Simulation summary

1. AgIn5Mg4, thin film exposing the (110) face, about 9 Å thick, with Sn for the outermost In: DFT-PBEsol mean nearest-neighbour distance 3.032 Å, geometric thickness (center to center of the outermost atoms) 6.960 Å
2. Mg3ZnAl3 in P63/m, (10-11) surface, 7.7 Å film: DFT-r2SCAN work function φ 4.0 eV
3. tetragonal CoGe2 in I4/mcm: DFT-HSE06 (remark: doubtful: it includes the strain energy of another functional's geometry) E_form 0.1 eV atom⁻¹
4. cubic BaFeO3 in Pm-3m, iron-site antimony (Sb_Fe), 1 in 7: DFT (LDA) near-Fermi-level density of states (DOS, window half-width ≈ 0.4 eV) 0.234 states/eV per atom, spin polarization near the Fermi level -29.72 %, net μ_spin per cell 22.39 μ_B, max. atomic spin moment ms 2.966 μ_B